{"compound": "SnF2·H2O", "space_group": "Cm", "method": "r2SCAN+rVV10", "E_f [eV atom⁻¹]": -1.74}
{"compound": "SnCo2Nb2", "space_group": "P4/mbm", "method": "DFT (r2SCAN)", "E_f [eV atom⁻¹]": -0.09}
{"compound": "Cr3B4", "space_group": "Immm", "method": "DFT (r2SCAN)", "E_f [eV atom⁻¹]": -0.38, "expt.": "formation enthalpy = -281.2 kJ/mol, or -0.4163 eV/atom (orthorhombic, 298 K)"}
{"compound": "Pd6Si2As", "space_group": "P-62m", "method": "DFT (r2SCAN)", "E_f [eV atom⁻¹]": -0.56}